PBEsol on HSE06 geometries run on magnesia, Al_Mg–B_Mg, charge +1, spin 1/2, about Cs symmetry finished: total spin population on the Al atoms = 0.00 electrons, total spin population on the B atoms = 0.54 electrons, total spin population on the Mg atoms = 0.14 electrons, total spin population on the O atoms = 0.32 electrons
r2SCAN on r2SCAN+rVV10 geometries run on hydroxylated wurtzite ZnO(0001), with 5.6 bridging OH per nm², C atom (in C3H9Si; bonded to 3 H and Si; one of 3 alike) of reacted SiHMe3 (split into C3H9Si (on O) and H (on Zn)), coverage 0.92 per nm² (remark: the slab has an unscreened polarization field; other products may be lower) finished: ground-state Bader charge of C = -0.71 e, C Bader charge (core-hole state, incl. hole charge) = -1.38 e, increase in the adsorbate's Bader electron population with the core hole (an overestimate of the charge transfer) = 0.09, spread of the C 1s initial-state shifts across like atoms (highest minus lowest) = 0.11 eV
PBEsol on r2SCAN geometries run on hafnium mononitride (space group Fm-3m), vacancy-assisted tin migration, on Hf's site, paired with a vacancy of Hf (remark: not checked against measurements; activation energies built on it missed their lab check) finished: 3D migration barrier = 4.22 eV, highest saddle-point energy for solute jumps, relative to the most stable solute–vacancy pair = 1.65 eV
optB88-vdW on rev-vdW-DF2 geometries run on (0001)-oriented alpha-quartz SiO2 substrate with 9.7 geminal surface hydroxyls per nm², ordered monolayer of the aminosilane C10H12F5NSi (O-H* + R-SiMe2(NMe2) → O-SiMe2R* + HNMe2, R = pentafluorophenyl), 2.44 molecules per nm², 2 per cell (remark: this kind of calculation missed its lab check; such changes were mostly too negative) finished: coating-induced work function change Δφ from the vacuum level shift under flat-band conditions = -0.09 eV
r2SCAN+rVV10 run on non-crystalline TiSi2O6, one Xe atom, at one cell's lowest site, centred 3.15 Å from the nearest atom of the undisturbed glass, closest contact Xe to O 3.36 Å (remark: not checked against measurements; a learned potential made the glass; bonds of the glass change) finished: ΔE_sol (free gas → dissolved state, negative if exothermic) = -0.25 eV, zero-point vibrational energy (ZPVE) correction to the solution energy = 0.01 eV
HSE06 ΔSCF run on SiO2/Si(001) interface, O atom (bonded to 2 Si at 1.61 to 1.62 Å with an angle of 132°; 4.5 Å from the defect's centre; 0.5 Å into the amorphous SiO2 from the interface) at In on Si's site with added H (charge 0; 3.2 Å into the Si from the interface) in a stack (remark: atoms' shifts narrowly missed their lab check; one small model of the interface) finished: O 1s core-level shift relative to the same atom in the defect-free structure = 0.16 eV
rev-vdW-DF2//r2SCAN+rVV10 run on hydroxylated monoclinic HfO2(-111), with 2.3 terminal OH and 2.3 bridging OH per nm², reaction O-SiH3* + H2O → O-SiH2(OH)* + H2 (co-reactant's ligand exchange; following O-H* + SiH3(NiPr2) → O-SiH3* + HNiPr2; the grafted Si is bonded to two O of the surface), 1.31 nm² cell (remark: r2SCAN+rVV10 missed its lab check on barriers; a higher saddle may lie on the way; the barrier may be largely the molecule's release from another site) finished: activation energy from the adsorbed state = 1.03 eV, saddle-point energy relative to the reactant asymptote = -0.23 eV
ωB97X-D3(BJ) run on transition state of the gas-phase protolysis Ru(C2H5)Cp(CO)2 + PH3 → Ru(PH2)Cp(CO)2 + C2H6, singlet path finished: absolute frequency of the imaginary mode = 912 1/cm, Ru–H distance for the extra bond between the two reactants = 1.64 angstrom, Mayer bond order of the extra ruthenium–hydrogen bond connecting the two reactant fragments = 0.36, Hirshfeld group charge Q of the atoms originating from the first reactant = 0.05 e